Calculated properties

Compound & Symmetry & Case & Functional & Remark & Result \\
\hline
a free-standing (110) film of 6 cation layers cut from rutile (P42/mnm) TiO2 & - & 2×1 cell, bare, doped with 2 Ga for Ti and 1 O vacancy per 38 Å² cell, dopants in the middle layers & r²SCAN+rVV10 & not checked against measurements & solution energy (taking up β-Ga2O3 and giving off rutile TiO2) 0.929 eV per Ga; magnitude of the change on doping in the vacuum-level step 0.37 eV \\
sphalerite-structure ZnS:Cd (33.3 at.% of cations) & - & zero pressure, one Zn32Cd16S48 SQS & HSE06 on r²SCAN+rVV10 geometries & this method missed its lab check & calculated band gap (counting any defect levels) 2.9 eV \\
CuCl surface with (110) orientation & - & ligand transfer Cl* + SiI(CH3)3 → I* + SiCl(CH3)3, which hands I to a top Cu atom (originally bonded to 3 Cl), in-plane supercell area: 1.60 nm2 & r²SCAN+rVV10 & this method missed its lab check on barriers; the whole slab distorted, so it may not be the real surface & activation barrier (from the adsorbed state) 1.07 eV; transition-state energy (relative to the separated reactants) 0.31 eV; reverse barrier (from the adsorbed products) 1.06 eV; overall barrier (largest rise from any state to a later one, desorption included) 1.07 eV \\
wurtzite GaN & #186 & Mg–As complex (MgGa–AsN), charge 0, spin 1/2, about C3v symmetry, nucleus: Ga with 4 N at 1.94 to 1.95 Å, 4.64 Å from the atom with the most spin, mean of 6 alike & DD-PBE0 on HSE06 geometries & - & quadrupole coupling eQVzz/h of ⁶⁹Ga 2.62 MHz; net spin on the atom (in its Voronoi cell) 0.001 electrons \\
*SiF3I → *SiF2I + *F on the Co/Si-terminated CoSi2(110) facet & - & - & harmonic transition-state theory on RPBE//rev-vdW-DF2 & the path may rise further; only an estimate, as no saddle converged & log10 of the backward rate constant in s⁻¹ (300 °C, per site at unit coverages) 2.7; log10 of the reaction probability per collision from the gas (300 °C) -9.7 \\
aqueous-phase Si–N bond cleavage by H2O in the silicon nitride model cluster Si(OH)3-NHSiH3 & - & 1 extra explicit H2O, pure water, associative mechanism & ωB97M-V/SMD//B3LYP-D4 & this method missed its lab check; ωB97M-V's Si-N barriers are far below those from measured etch rates & Gibbs energy barrier at 25 °C (largest rise from the reactants or any minimum reached first) 98.7 kJ/mol; log10 of the Eyring rate per bond in s⁻¹ (25 °C, in pure water) -4.5 \\
bare monoclinic HfO2(-111) & - & band of the symmetric Hf-F stretch of F bonded to two Hf (mixed with the Hf-F stretch of F bonded to Hf and Mo; one mode per cell) at the reacting site after the step MoF6 → MoF5* + F*, 1.3 nm² cell & r²SCAN+rVV10 & such values missed their lab check in r2SCAN+rVV10; other bonds also changed, which the equation doesn't show; the product may have lower forms; less sure, as it couples to atoms that were held & harmonic wavenumber 438 cm-1 \\
the gas-phase dissociative ionization e⁻ + Hnacnac → CH3NC(CH3)CHCCH3⁺ (rearranged) + NHMe + 2 e⁻ & - & parent molecule: N,N'-dimethyl-2,4-pentanediimine (enamine) & CCSD(T)//ωB97X-D3(BJ) & - & thermochemical threshold energy at 0 K 9.58 eV \\
gaseous RuI2(CO) & - & name: carbonyldiiodoruthenium & binary-encounter-Bethe (BEB) theory on G0W0 levels//ωB97X-D3(BJ) & not checked against measurements & electron-impact ionization rate coefficient (Maxwellian electrons, kT = 2 eV) 1e-15 m³/s; electron-impact ionization rate coefficient (Maxwellian electrons, kT = 3 eV) 7.2e-15 m³/s; electron-impact ionization rate coefficient (Maxwellian electrons, kT = 5 eV) 3.9e-14 m³/s; electron-impact ionization rate coefficient (Maxwellian electrons, kT = 10 eV) 1.7e-13 m³/s \\
shorted MIM capacitor with a wurtzite AlN(0001) dielectric and W(110) electrodes & - & 8 cation planes thick, bcc W strained to fit the film, abrupt single-domain model, polarized from bottom to top, with one N vacancy in the layer of cation plane 5 from the bottom, one per 42 Å², neutral cell, planes counted from the interface that the polarization points away from & r²SCAN+rVV10 & not checked against measurements & defect-induced band shift relative to the Fermi level in cation plane 1 -0.12 eV; defect-induced band shift relative to the Fermi level in cation plane 2 -0.63 eV; defect-induced band shift relative to the Fermi level in cation plane 3 -1.15 eV; defect-induced band shift relative to the Fermi level in cation plane 4 -1.65 eV; defect-induced band shift relative to the Fermi level in cation plane 5 -2.02 eV; defect-induced band shift relative to the Fermi level in cation plane 6 -1.32 eV \\
clean (111)-oriented Cu2O surface & - & surface O atom (bonded to Cu, and to C and Al of the adsorbate; 1.1 Å above the adsorbate-free surface's top heavy atom) beside reacted AlMe2(OiPr) (split into C4H10AlO (on Cu and O) and CH3 (on O)), adsorbed at an areal density of 0.81/nm² & r²SCAN ΔSCF on r²SCAN+rVV10 geometries & its lab check passed, but had no case like this; another termination may be more stable; the surface is metastable, as it has a lower form; includes a rearrangement of the slab; other products may be lower & core-level O 1s binding energy (from the vacuum level of the adsorbate-free surface, calibrated to one measured line) 537.10 eV; core-level O 1s binding-energy shift (relative to the substrate's own line) 1.37 eV; initial-state part of the O 1s shift (relative to the substrate's own line) -0.23 eV; final-state (screening) part of the O 1s shift (relative to the substrate's own line) 1.60 eV \\
wurtzite AlN & P63mc & Ga on Al's site next to a vacancy of N, charge -2, spin 1/2, about Cs symmetry, nucleus: Al with 3 N at 1.99 to 2.01 Å, with the most spin & DD-PBE0 on HSE06 geometries & the isotropic part lacks core polarization & isotropic ²⁷Al hyperfine coupling a 67.3 MHz; axial ²⁷Al hyperfine coupling b (A∥ = a + 2b) 12.6 MHz \\
a-SiO2 surface, F surface density 4.1 nm⁻² & - & etch step (*O)SiF3 + F(g) → *O• + SiF4(g) (F• breaking the last Si-O back bond, from the Si side; once the site has reacted with 1 HF), bonded neighbors of one Si in the initial state: F (1.56 Å), F (1.56 Å), F (1.57 Å), O (1.60 Å), lateral cell area 1.45 nm² & HSE06-D3(BJ)//r²SCAN+rVV10 & this method missed its lab check on barriers; one patch of a glass that a learned potential made; one site of one small amorphous model; semilocal DFT tends to lower or remove radicals' barriers; the surface is metastable, as it has a lower form & activation barrier (from the adsorbed state) 0.03 eV; transition-state energy (relative to the separated reactants) -0.02 eV; reverse barrier (from the adsorbed products) 0.78 eV; overall barrier (largest rise from any state to a later one, desorption included) 0.25 eV \\
an SnS-type monolayer of SnGeSSe (Ge and Se above, Sn and S below) & - & in a form with the polar displacement turned along the zigzag axis, on the polar form's lattice & PBEsol & not checked against measurements & energy relative to the polar form 15.97 meV per 4-atom cell \\
anatase TiO2 supercell of 16 formula units containing 4 P substituted for Ti and 1 Ti vacancy & - & most favorable arrangement found, P1 symmetry, no external stress, a ≤ b in the ideal anatase frame & PBEsol & the same calculation in PBEsol on the r2SCAN+rVV10 structure missed its lab check & optical permittivity along a 5.00; optical permittivity along b 4.49; optical permittivity along c 4.47 \\
gaseous Zr(SiMe3)(OMe)3 & - & name: trimethoxo(trimethylsilyl)zirconium & ωB97M-V without VV10//ωB97X-D3(BJ) & - & dipole moment 2.78 D \\